DFT results

| compound | case | theory | remark | result |
|---|---|---|---|---|
| a-InGaZnO4 cooled at a rate of 3 × 10¹² K/s | O atom (bonded to 1 In, 1 Ga and 1 Zn; 3.07 Å from the defect) at an O vacancy holding one H (charge +1; as H on metal; the missing O was bonded to 3 In; nearest metals In at 2.1 Å, In at 2.1 Å, In at 2.2 Å, Zn at 2.9 Å and Ga at 3.4 Å) | LAK on r²SCAN geometries | such values missed their lab check; a learned potential made the glass | quadrupole coupling C_Q of ¹⁷O 4.40 MHz |
| α-cristobalite SiO2(101) with 4.9 single Si-OH groups per nm² | etch step (*O)3SiH + H2O(g) → (*O)2SiH(OH) + *OH (H2O breaking the Si-O back bond), in-plane supercell area: 1.63 nm2 | transition-state theory on ωB97M-V//r²SCAN+rVV10 | r2SCAN+rVV10 missed its lab check on barriers | log10 of the rate of crossing the barrier in s⁻¹ (from the gas at 1 Torr, per free site, 25 °C) -19.3; log10 of the rate of crossing the barrier in s⁻¹ (from the gas at 1 Torr, per free site, 250 °C) -10.2; log10 of the rate of crossing the barrier in s⁻¹ (from the gas at 1 Torr, per free site, 600 °C) -5.2; log10 of the rate constant of crossing the barrier in s⁻¹ (from the adsorbed state, 25 °C) -18.5; log10 of the rate constant of crossing the barrier in s⁻¹ (from the adsorbed state, 250 °C) -5.4; log10 of the rate constant of crossing the barrier in s⁻¹ (from the adsorbed state, 600 °C) 1.6 |
| the reaction CHCHC* → CCHC* + H* on Ni(111) | - | r²SCAN+rVV10//rev-vdW-DF2 | not checked against measurements | reaction energy (each species adsorbed separately) 0.15 eV |
| CH2NCCH on the Ni/Si-terminated (111) surface of NiSi | - | detailed balance with unit sticking on rev-vdW-DF2 | this method missed its lab check on binding energies | log10 of the desorption rate constant in s⁻¹ (200 °C) -19.4; log10 of the desorption rate constant in s⁻¹ (300 °C) -12.5; log10 of the desorption rate constant in s⁻¹ (400 °C) -7.8 |